Simulation summary

| crystal | system | functional | remark | result |
|---|---|---|---|---|
| Al-on-Ru antisite defect 4.3 Å under the Al-terminated (100) face of RuAl | - | r²SCAN+rVV10 on rescaled rev-vdW-DF2 geometries | the same calculation in rev-vdW-DF2 missed its lab check on pure metals | Al_Ru defect formation energy with chemical potentials from solid Al and solid Ru 0.04 eV |
| substitutional Ni on one Si site 0.5 Å below the Si-terminated (112) surface of tetragonal WSi2 | - | r²SCAN+rVV10 on rescaled rev-vdW-DF2 geometries | the same calculation in rev-vdW-DF2 missed its lab check on pure metals | energy change on replacing one Si with Ni (solid Si and ferromagnetic solid Ni reservoirs) 0.05 eV; E_seg (vs. equivalent site 4.4 Å deep, negative when this site is preferred) -1.51 eV |
| Ti in place of one Ir atom 4.4 Å below the Ir(111) surface | - | rev-vdW-DF2 | this method missed its lab check on pure metals | Ti_Ir defect formation energy with chemical potentials from solid Ti and solid Ir -2.70 eV |
| Ti in place of one Si atom 5.1 Å below the Si-terminated PtSi(011) surface | axes b < a < c | BEEF-vdW on rescaled rev-vdW-DF2 geometries | the same calculation in rev-vdW-DF2 missed its lab check on pure metals | Ti_Si defect formation energy with chemical potentials from solid Ti and solid Si 0.31 eV |
| Sb in place of one Mo atom 0.7 Å below the stepped Mo(321) surface | - | rev-vdW-DF2 | this method missed its lab check on pure metals | E_subst for Sb replacing Mo, with μ(Sb) = E(SbH3, gas) − (3/2)E(H2, gas) and μ(Mo) = E(solid Mo) per atom -3.08 eV; E_seg (vs. equivalent site 4.0 Å deep, negative when this site is preferred) -2.50 eV |
| copper incorporated at one Sc lattice site 2.6 Å beneath the ScSi(010) surface (Sc-terminated) | axes c < a < b | BEEF-vdW on rescaled rev-vdW-DF2 geometries | the same calculation in rev-vdW-DF2 missed its lab check on pure metals | Cu_Sc defect formation energy with chemical potentials from solid Cu and solid Sc 2.57 eV |
| substitutional P at the Ta site 0.8 Å below the Si-terminated TaSi2(10-12) surface | P relaxes off the site | rev-vdW-DF2 | this method missed its lab check on pure metals | E_subst for P replacing Ta, with μ(P) = E(PH3, gas) − (3/2)E(H2, gas) and μ(Ta) = E(solid Ta) per atom 1.44 eV |
| Ga substituted for one Mo atom 4.6 Å beneath the Mo/Si-terminated tetragonal MoSi2(110) surface | - | BEEF-vdW on rescaled rev-vdW-DF2 geometries | the same calculation in rev-vdW-DF2 missed its lab check on pure metals | E_subst for Ga replacing Mo, with μ(Ga) = E(GaH3, gas) − (3/2)E(H2, gas) and μ(Mo) = E(solid Mo) per atom 2.89 eV |
| tungsten incorporated at one Al lattice site 4.0 Å beneath the Al3Ti(110) surface (Al-terminated) | - | rev-vdW-DF2 | this method missed its lab check on pure metals | W_Al defect formation energy with chemical potentials from solid W and solid Al 1.11 eV |
| substitutional Sb at the Ir site 3.5 Å below the Si-terminated IrSi(011) surface | axes b < a < c | RPBE on rescaled rev-vdW-DF2 geometries | the same calculation in rev-vdW-DF2 missed its lab check on pure metals; a whole plane shifted sideways, so it may depend on the slab's size; metastable, as a structure with a displaced host atom lies lower | E_subst for Sb replacing Ir, with μ(Sb) = E(SbH3, gas) − (3/2)E(H2, gas) and μ(Ir) = E(solid Ir) per atom 1.74 eV |
| Ti5Si3(0001) slab with one C atom substituted at the Ti site 5.1 Å below its Si/Ti-terminated surface | C relaxes off the site | rev-vdW-DF2 | this method missed its lab check on pure metals | substitutional incorporation energy (C supplied by gaseous CH4 minus 2 H2, displaced Ti going to crystalline Ti) 3.24 eV |
| one titanium atom incorporated on the nickel sublattice of NiSi at 5.0 Å below the Ni/Si-terminated (010) face | axes b < a < c | BEEF-vdW on rescaled rev-vdW-DF2 geometries | the same calculation in rev-vdW-DF2 missed its lab check on pure metals | substitution energy of Ti for Ni relative to solid Ti and ferromagnetic bulk Ni 1.28 eV |